Crystal, Symmetry, Case, Functional, Remark, Result
tetragonal ordered Ag5Ga0.5Al2.5F14, #83, "(001)-oriented surface, slab: large", the study of adsorption in HSE06+D4 (starting from r2SCAN+rVV10's structures), on one of two sides that nearly tie, E_ads of CO (HSE06+D4) -0.86 eV
Ac2MgTiS6, P21/c, "(010) surface, slab: large", the study of adsorption in HSE06+D4 (starting from r2SCAN+rVV10's structures), -, E_ads of CO (HSE06+D4) -0.65 eV
Na2ZrSnTe4, P2/c, "(10-1) surface, slab: large", the study of adsorption in HSE06+D4 (starting from r2SCAN+rVV10's structures), -, E_ads of CO (HSE06+D4) -0.81 eV
monoclinic rhenium bromide (ReBr3), #11, "(10-1)-oriented surface, slab: large", the study of adsorption in HSE06+D4 (starting from r2SCAN+rVV10's structures), -, E_ads of CO (HSE06+D4) -0.38 eV
tetragonal aluminum tungsten oxide (Al2WO6), #136, "(110)-oriented surface, slab: large", the study of adsorption in HSE06+D4 (starting from r2SCAN's structures), -, E_ads of CO (HSE06+D4) -0.66 eV
monoclinic AgCuSiS3, #9, "(010)-oriented surface, slab: large", the study of adsorption in HSE06+D4 (starting from r2SCAN's structures), -, E_ads of CO (HSE06+D4) -0.41 eV
2H-Ge0.5Si0.5, -, "(21-30)-oriented surface, slab: large", the study of adsorption in HSE06+D4 (starting from r2SCAN's structures), -, E_ads of CO (HSE06+D4) -0.68 eV
monoclinic Pt8PTe7, #8, (001)-oriented surface, the study of adsorption in HSE06+D4 (starting from r2SCAN's structures), on one of two sides that nearly tie, E_ads of CO (HSE06+D4) -0.26 eV; hydrogen adsorption energy minus CO adsorption energy from HSE06 with the D4 dispersion correction -0.06 eV